In₃GaN₂As₂ (No. 6); RPBE (remark: doubtful: it includes the strain energy of another functional's geometry); In₂NAs–Ga₂NAs mixing energy (Pmc21 endmembers as reference) 50.14 meV atom⁻¹